## α-cristobalite SiO2(101) slab with single (Q3) silanols at a coverage of 4.9 nm⁻², C atom (in C7H9Mn; bonded to 3 H and C) of the adsorbed product of the step O-H* + Mn(EtCp)2 → O-Mn(EtCp)* + EtCpH, 0.61 nm⁻² coverage
PBEsol ΔSCF on r²SCAN+rVV10 geometries results
remark: not checked against measurements; the free molecule's spin state is unsure; the product may have lower forms
core-level C 1s binding-energy shift (relative to C bonded to 4 H in gaseous CH4): -1.03 eV

## sapphire (Al2O3), Hf substitutional on Al complexed with a C substitutional on O (HfAl–CO), charge +1, atom: C with 1 O at 1.73 Å, 3 Al at 1.97 to 2.01 Å and 1 Hf at 2.17 Å, part of the defect
HSE06 ΔSCF on r²SCAN geometries results
remark: such values missed their lab check
core-level C 1s binding-energy shift (relative to C on Al's site at charge +1): -8.65 eV